DFT results

Task: estimate the PBEsol result for zinc blende aluminium phosphide [F-43m].
Answer: hole mass (harmonic mean over directions) 0.340 m_e and highest zone-centre vibration of the computed cell 434.6 cm⁻¹

Task: estimate the rVV10 result for Hf2ZrS2Se4 [Cm].
Answer: hole mass (harmonic mean over directions) 0.574 m_e, shear modulus (Hill average) 23.22 GPa, Young's modulus (Hill average) 57.42 GPa and Poisson's ratio (Hill average) 0.236

Task: estimate the PBE+D3(BJ) result for GaB3N3As [Cm] (remark: doubtful: the gap is so narrow that the bands may be inverted).
Answer: hole mass (harmonic mean over directions) 0.382 m_e

Task: estimate the r²SCAN result for MgZn3Cl8 [P1].
Answer: hole mass (harmonic mean over directions) 1.446 m_e and energy of mixing from ZnCl2 and MgCl2 in the Pna21 structure 0.892 meV/atom

Q: What does PBE+D3(BJ) give for Mo3S5Se [Cm]?
A: The hole mass (harmonic mean over directions) is 0.719 m_e.

Task: estimate the PBE+D3(BJ) result for a freestanding sheet of ordered Hf0.75Zr0.25S1.25Se0.75 [Pm] (2L).
Answer: hole mass (harmonic mean over directions) 0.203 m_e

Q: What does PBEsol give for ZrSnSiGeO8 [Pmmm]?
A: The hole mass (harmonic mean over directions) is 2.089 m_e and the highest zone-centre vibration of the computed cell is 865.0 cm⁻¹.

Task: estimate the rev-vdW-DF2 result for a freestanding sheet of B2CSe [R3m] (2L).
Answer: hole mass (harmonic mean over directions) 0.256 m_e